{"compound": "Cu (111), bare", "system": "tetrakis(ethylmethylamido)hafnium adsorbed on a full inhibitor layer of acetic acid (bound by AcOH → C2H3O2* + ½ H2; 6.7 per nm²), surface cell area 1.48 nm²", "method": "r²SCAN+rVV10", "minimum molecule–inhibitor H–H distance [Å]": 2.22, "precursor Hf height above the top non-hydrogen atom of the undisturbed layer [Å]": 4.6, "net charge of the adsorbed molecule by Bader charge analysis [e]": 0.01}
{"compound": "bare Ru(0001)", "system": "tetrakis(dimethylamido)hafnium adsorbed on a full inhibitor layer of acetylacetone (enol) (bound by Hacac → C5H7O2* + ½ H2; 2.5 per nm²), 1.57 nm² cell", "method": "r²SCAN+rVV10", "minimum molecule–inhibitor H–H distance [Å]": 2.15, "precursor Hf height above the top non-hydrogen atom of the undisturbed layer [Å]": 0.4, "net charge of the adsorbed molecule by Bader charge analysis [e]": 0.03}
{"compound": "clean TiN(100)", "system": "bis(cyclopentadienyl)ruthenium adsorbed on a full inhibitor layer of butylphosphonic acid (bound by BuPO3H2 → PC4H10O3* + ½ H2; 5.6 per nm²), surface cell area 1.78 nm²", "method": "r²SCAN+rVV10", "remark": "its electronic state is in doubt", "minimum molecule–inhibitor H–H distance [Å]": 2.25, "precursor Ru height above the top non-hydrogen atom of the undisturbed layer [Å]": 3.5, "net charge of the adsorbed molecule by Bader charge analysis [e]": 0.01}
{"compound": "bare W(110)", "system": "tetrakis(dimethylamido)hafnium adsorbed on a full inhibitor layer of ethanethiol (bound by EtSH → C2H5S* + ½ H2; 6.1 per nm²), 1.48 nm² cell", "method": "r²SCAN+rVV10", "minimum molecule–inhibitor H–H distance [Å]": 2.13, "precursor Hf height above the top non-hydrogen atom of the undisturbed layer [Å]": 3.9, "net charge of the adsorbed molecule by Bader charge analysis [e]": 0.02}
{"compound": "Mo (110), bare", "system": "tricarbonyl(cycloheptatriene)molybdenum adsorbed on a full inhibitor layer of butylphosphonic acid (bound by BuPO3H2 → PC4H10O3* + ½ H2; 5.9 per nm²), surface cell area 1.54 nm²", "method": "r²SCAN+rVV10", "minimum molecule–inhibitor H–H distance [Å]": 2.27, "precursor Mo height above the top non-hydrogen atom of the undisturbed layer [Å]": 3.7, "net charge of the adsorbed molecule by Bader charge analysis [e]": -0.13}